First-principles data

formula; space group; case; theory; remark; result
Cu on Si's site near the interface of SiO2 on Si(001); -; 3.6 Å into the Si from interface 1; HISS; one site in one model; "ε(+1/0) − E_VBM, Si 0.02 eV; ε(0/-1) − E_VBM, Si 0.50 eV; ε(-1/-2) − E_VBM, Si 1.36 eV"
amorphous In-Zn oxide (In:Zn = 5:1); -; "In atom (bonded to 6 O; 3.89 Å from the defect) at an O vacancy holding one H (charge +1; as H on metal; the missing O was bonded to 3 In; nearest metals In at 1.9 Å, In at 2.0 Å, In at 2.1 Å, In at 3.6 Å and In at 3.7 Å)"; LAK on r2SCAN geometries; "such values missed their lab check, which had only other elements; a learned potential made the glass"; ¹¹⁵In quadrupolar coupling constant C_Q 169 MHz
Ta4N5; I4/m; Sc migration by the interstitial mechanism; r2SCAN meta-GGA; -; "q_Bader(Sc) at the transition state 1.80 e; local magnetic moment on Sc in the transition state 0 Bohr magnetons; saddle-point relaxation volume 18.1 Å3; closest Sc-N contact in the saddle-point configuration 2.06 Å"
Ta at the bcc W Σ9 (114)[11̄0] symmetric tilt GB; -; W substitutional site, 3.6 Å off the boundary plane, 1 solute/0.85 nm²; r2SCAN meta-GGA; this method missed its lab check; E_seg relative to a substitutional site in bulk W (negative if bound) 0.13 eV
Al(Zr) substitutional point defect at the 180° domain wall with (100) wall plane in FE orthorhombic Pca2_1 ZrO₂; -; same tetragonal distortion in both domains, no polar-layer offset, q = -1, defect at nonpolar parent coordinates (0, 0, 0), 51 Å² of DW per defect, DW motion without O leaving its cation tetrahedron; r2SCAN on r2SCAN+rVV10 geometries; "not checked against measurements; the fixed cell favours places midway through a step; depends on the cell's width; uncorrected for its images' field, which can attract the wall"; "highest overall energy barrier for domain-wall motion past the defect in the easier direction 0.309 eV; overall DW propagation barrier across the defect site (harder direction) 0.319 eV"
monoclinic hafnium oxide; P2₁/c, monoclinic; vanadium atom occupying a Hf lattice site, charge -2, spin 3/2, about C1 symmetry, nucleus: O with 2 Hf at 1.96 to 2.06 Å and 1 V at 2.04 Å, 2.04 Å from the atom with the most spin; HSE06 hybrid DFT; -; site-projected net spin of p character (PAW sphere) -0.003 electrons
LaCl3(10-10); -; reaction La* + 3 Cl* + 3 CH3COOH(g) → La vacancy + La(CH3COO)3(g) + 3 HCl(g) at a top La atom (originally bonded to 8 Cl), 1.96 nm² cell; rev-vdW-DF2//r2SCAN+rVV10; r2SCAN+rVV10 missed its lab check on which materials etch; overall reaction energy per removed atom 4.03 eV
SiH2(NEt2)2 adsorbed on Ge(100)-(2×1), with one Cl on each dimer atom; -; not dissociated, surface concentration 0.39E14 cm-2; rev-vdW-DF2//r2SCAN+rVV10; not checked against measurements; adsorption energy (negative if bound) -0.47 eV
boron nitride; P6₃mc, hexagonal; B4 structure, fully relaxed (pure) shear in the (0001)[11̄00] system; r2SCAN meta-GGA; -; "shear force per unit deformed area at 1.4% shear strain 4.89 GPa; shear force per unit deformed area at 3.5% shear strain 12.2 GPa; shear force per unit deformed area at 7% shear strain 24.1 GPa; shear force per unit deformed area at 10.5% shear strain 35.4 GPa; shear force per unit deformed area at 14% shear strain 45.8 GPa; shear force per unit deformed area at 17.5% shear strain 55.0 GPa"
bare Pt(111); -; ordered monolayer of the phosphonic acid C12H27O3P (R-PO(OH)2 → RPO3H* + ½ H2, R = dodecyl), 4.28 molecules per nm², 2 per cell; rev-vdW-DF2; "this kind of calculation missed its lab check; such tilts were far too large"; mean tilt angle θ of the tails relative to the surface normal 43 deg
ordinary Si–O bond in the vicinity of the interface of amorphous Al₂O₃ on amorphous SiO₂; -; 0.4 Å into the amorphous Al2O3 from interface 1, total charge 0, reaction: among the atoms of Si-O + a free H atom, a step that breaks Al-O, Al-O and Al-O and forms Al-O and O-H; HISS; "one path at one site in one model; a more direct path may be much lower; not checked against measurements"; TS energy vs. the neutral site alone plus a free H atom 2.04 eV
reaction 1/2 [Cu(Me-amd)]2(g) + 1/2 Al(CH3)3(g) → Cu(s) + 1/2 Al(Me-amd)(CH3)2(g) + 1/2 HMe-amd(g) + 1/4 C2H4(g); -; HMe-amd: N,N'-dimethylacetamidine, Me-amd: N,N'-dimethylacetamidinate; ωB97M(2) with measured sublimation enthalpies; the same calculation in ωB97M-V missed its lab check; reaction enthalpy ΔH at T = 298 K -0.73 eV
amorphous In-Ga-Zn oxide (In:Ga:Zn = 4:1:1); -; "Ga atom (bonded to 5 O; 3.62 Å from the defect) at an O vacancy holding one H (charge +1; as H on metal; the missing O was bonded to 3 In; nearest metals In at 2.1 Å, In at 2.3 Å, In at 2.5 Å, In at 3.1 Å and In at 3.2 Å)"; HSE06 on r2SCAN geometries; "such values missed their lab check; a learned potential made the glass"; ⁷¹Ga quadrupole coupling constant (C_Q) -15.5 MHz
A-lanthanum oxide; -; N-Zr pair (N_O–Zr_La), charge 0, at a 4-fold site of O, C3v symmetry, local vibrational mode: the highest of 2, mainly a stretch of Zr-N; r2SCAN meta-GGA; its lab check passed, but had no case like this; "harmonic frequency 731 cm^-1; harmonic vibrational frequency with the defect's ¹⁴N replaced by ¹⁵N 715 cm^-1"
Si–Si bond scission in SiH₂F-SiH₃ (Si cluster model) by aqueous F⁻ in the presence of NH₄⁺; -; 3 additional explicit water molecules, 1 M preassociated etchant, associative pathway; DLPNO-CCSD(T)/CBS//B3LYP-D4 plus ωB97M-V/SMD solvation; this method missed its lab check; "largest free energy barrier at 25 °C measured from the reactants or any preceding minimum 71.4 kJ mol⁻¹; log10 k (Eyring, per bond, k in s⁻¹, 25 °C, 1 M preassociated etchant) 0.3"
GaN(0001) with 75 % Cl coverage relative to top-layer Ga; -; etch step *GaCl2 + *N + HF(g) + HF(g) → *GaCl2-F + *N-H + HF(g), where F is shared with Ga and Ga (HF splitting its H-F bond over GaCl2 and N, with a second HF as the proton's relay), in-plane supercell area: 1.05 nm2; rev-vdW-DF2//r2SCAN+rVV10; "not checked against measurements; a higher saddle may lie on the way; other bonds change too; the polar slab has an unscreened field; the saddle covers only a later part of the step"; "intrinsic barrier from the adsorbed state 1.85 eV; E_TS − E_separated reactants 1.13 eV; overall barrier height with desorption, max(E_j − E_i) for state j after state i 1.85 eV"
ScAl; Pm-3m; Ni on Sc's site, rich limits set by the pure elements or spontaneous vacancies, ignoring other compounds; optB86b-vdW on r2SCAN geometries; "not checked against measurements; may not be converged with the cell's size"; "Ni impurity formation energy in the Sc-rich limit, referenced to bulk Ni 0.34 eV; Ni impurity formation energy in the Al-rich limit, referenced to bulk Ni -0.61 eV"
silver; Fm3̄m, cubic; Cl–vacancy complex; PBEsol on rescaled r2SCAN geometries; not checked against measurements; "log10 of the vacancy-to-host-atom ratio at which half of the chlorine is trapped at 100 °C -44.0; log10 of the vacancy-to-host-atom ratio at which half of the chlorine is trapped at 400 °C -24.8; log10 of the vacancy-to-host-atom ratio at which half of the chlorine is trapped at 800 °C -15.9"
amorphous In-Ga-Zn oxide (In:Ga:Zn = 1:1:2); -; "Zn atom (bonded to 4 O; 2.44 Å from the defect) at interstitial H (charge +1; as a hydroxyl; nearest metals Zn at 2.4 Å, Zn at 2.6 Å, Ga at 2.6 Å, In at 2.8 Å and Ga at 2.8 Å)"; r2SCAN meta-GGA; "such values missed their lab check; a learned potential made the glass"; "⁶⁷Zn NQCC (C_Q) 17.9 MHz; EFG asymmetry parameter η 0.84"
interstitial C atom close to the interface between SiO₂ and 4H-SiC(11̄00); -; d = 6.2 Å into 4H-SiC (interface 2), q = +2: 1 C + 2 Si bonded, q = -2: 4 Si bonded; HSE06 hybrid DFT; "one site in one model; this method missed its lab check"; "E(+1/0) − E_V, with E_V of amorphous SiO₂ 4.01 eV; E_C − E_t (+1/0, a-SiO₂) 3.46 eV"
bare (0001)-oriented Ru; -; "band of the symmetric Si-Cl stretch of Cl bonded to Ru and Si (mixed with the Ru-Si stretch of Si bonded to three Cl and Ru; one mode per cell) at the reacting site after the step SiCl4 → SiCl3* + Cl*, slab model with a cell area of 1.0 nm²"; DFT (PBEsol); "such values missed their lab check in r2SCAN+rVV10; the product may have lower forms"; harmonic vibrational frequency 401 cm^-1
a single W adatom on Mo(110) with Mg in a quarter of its top layer; -; -; transition-state theory on RPBE with r2SCAN+rVV10's prefactor; "not checked against measurements; the added element's arrangement is assumed"; "hopping rate per path in the easiest direction at 25 °C 4.1e-25 s⁻¹; hopping rate per path in the easiest direction at 100 °C 1.2e-17 s⁻¹; hopping rate per path in the easiest direction at 250 °C 4e-09 s⁻¹; hopping rate per path in the easiest direction at 400 °C 0.00021 s⁻¹"
m-ZrO₂(1̄11) with a fluorinated surface holding 18.0 F atoms per nm²; -; etch step HBr(g) → Br (on 1 Zr) + H (on 1 O), with the surface's Zr-F and Zr-F formed, and O-Zr and Zr-F parted (HBr splitting its H-Br bond, starting over Zr and O), lateral cell size: 1.33 nm²; r2SCAN+rVV10; "not checked against measurements; the surface is metastable, as it has a lower form"; "adsorption energy of the pre-reaction complex (negative if exothermic) -0.36 eV; product energy relative to the separated reactants 0.45 eV"
protonolysis reaction Al(CH₃)₃(g) + PH₃(g) → Al(CH₃)₂(PH₂)(g) + CH₄(g); -; -; PW6B95-D3(BJ)//ωB97X-D3(BJ); the same calculation in ωB97M-V missed its lab check on activation energies; activation enthalpy at 298 K relative to the separated reactants on the singlet surface 77.2 kJ mol⁻¹
YAG garnet; -; Cd atom occupying an Al lattice site, Wyckoff 16a site, 6-fold coordinated by O, mean neighbour distance 1.92 Å; r2SCAN with HSE06 band edges + a polaron self-interaction correction; "may be too deep; the host's gap may be too narrow; this method missed its lab check"; "acceptor level (0/-) above E_v 1.68 eV; acceptor level (0/-) below E_c 4.57 eV"
3-atom antimony cluster supported on the bare (101̄0) surface of wurtzite ZnO; -; unreacted on the surface; rev-vdW-DF2; the same calculation in r2SCAN+rVV10 missed its lab check; energy change on going from the flat-lying to the heaped or upright form 0.94 eV
a-SiO₂ with 4.1 surface OH sites per nm²; -; "band of the symmetric Si-C stretch of CH3 bonded to Si (mixed with the motion of the slab's own bonds; symmetric Si-O stretch of O bonded to two Si; one mode per cell) at the reacting site after the step O-H* + SiMe3(NMe2) → O-SiMe2(NMe2)* + CH4, slab model with a cell area of 1.5 nm²"; r2SCAN+rVV10; "such values missed their lab check in r2SCAN+rVV10; one small patch, and a learned potential made the glass; noisy force constants; the product may have lower forms; less sure, as it couples to atoms that were held"; harmonic vibrational frequency 728 cm^-1
zirconium-doped P6₃mc GaN with 1.39% substitution on the gallium sublattice (6.1×10²⁰ dopant atoms/cm³); -; periodic charge-neutral doping, pristine r2SCAN lattice constants; r2SCAN meta-GGA; not checked against measurements; "mean normal strain (ε_xx + ε_yy + ε_zz)/3 on freeing the cell 0.260 %; fractional change in the c lattice constant if the supercell were relaxed 0.246 %; fractional change in lattice spacing normal to c if the supercell were relaxed 0.267 %; linear lattice strain per unit dopant concentration 4.26 Å3; computed change in E_g due only to the lattice strain from the dopants -0.052 eV"
theta-alumina; -; Mg-H pair (Mg_Al–Hᵢ), charge +1, spin 1/2, on the Al site with 6 O at a mean 1.93 Å, about C1 symmetry, nucleus: O with 2 Al at 1.73 Å and 1 Mg at 1.94 Å, 2.82 Å from the atom with the most spin; r2SCAN on HSE06 geometries; "HSE06, which gave the structure, may spread the hole too far; in a test radical the isotropic part was over 25% off the all-electron value"; "¹⁷O isotropic hyperfine coupling constant -6.38 MHz; electron–nuclear dipolar coupling constant T for ¹⁷O (A∥ = A_iso + 2T) -7.49 MHz"
4H-silicon carbide; -; Al-F pair (Al_Si–Fᵢ), 4H polytype, charge 0, on the Si site with 4 C at 1.88 to 1.89 Å, atom: Al with 1 F at 1.72 Å, 3 C at 1.92 to 1.95 Å and 3 Si at 2.62 to 2.64 Å, part of the defect; r2SCAN meta-GGA; -; ground-state partial charge on aluminum from Bader analysis 2.36 e
Ga+P co-substituted Hf₀.₅Zr₀.₅O₂ with the tetragonal P42/nmc structure (cation-site fractions: 9.38% Ga, 9.38% P); -; fully relaxed, single Hf₁₃Zr₁₃Ga₃P₃O₆₄ SQS; r2SCAN+rVV10; the tetragonal cell is distorted, and is tetragonal only on average; "effective coordination number around P 4.0; average bond distance of P to its bonded neighbors 1.557 Å; effective coordination number around O 2.8; average bond distance of O to its bonded neighbors 1.998 Å"
polar Pca2₁ phase of Hf₀.₇₅Zr₀.₂₅O₂ with 6.25 cat.% Mg and compensating vacancies on 3.12% of O sites; -; fully relaxed, single Hf₂₃Zr₇Mg₂O₆₂ SQS; r2SCAN+rVV10; not checked against measurements; mean high-frequency relative permittivity 4.67